First-principles data

a learned potential, on a structure that the potential relaxed and DFT didn't predicts that B3O2F13 in C2 has a volume of the MLFF-optimized structure without DFT optimization of 13.89 Å3/atom, a ΔEf with both energy and relaxation from an ML potential instead of DFT of -2.004 eV per atom and a machine-learned force field energy above the hull of competing phases (MLFF-optimised geometry, not optimised by DFT) of 31 meV atom⁻¹. r2SCAN+D4 predicts that PtTe in R-3m has a net magnetic moment μ of 0.0 Bohr magnetons per atom. r2SCAN predicts that trigonal CoCuTe2 in P-3m1 has a shear modulus μ of 33.2 GPa and a tensile modulus of 87.5 GPa. HSE06 predicts that cubic PdP2 in Pa-3 has a theoretical energy band gap of 0.4 eV. In experiments on PdP2 (C2/c), the band gap is 0.65 eV. perturbation theory for phonon-assisted absorption (PBEsol, moved to HSE06's band edges) gives rhombohedral SrPbB2O6 in R-3 a phonon-assisted optical absorption coefficient just above the band gap of 1121.2 per cm and a 10 K absorption coefficient for phonon-assisted transitions at hν − Eg = 0.2 eV of 654.2 per cm. r2SCAN predicts that hexagonal IrBO3 in P6322 has a κL along the highest-κ direction at 300 K (r2SCAN, BTE) of 54.39 W/m-K. r2SCAN gives monoclinic Ti4Mg3N7 in C2/m a ρ of 4.45 g/cm^3, a cohesive energy of 5.72 eV per atom and a DOS(EF) of 0.162 per eV per atom. r2SCAN+rVV10 predicts that orthorhombic SnPtSe in Pbca has a shear modulus μ of 58 GPa and a tensile modulus of 148 GPa.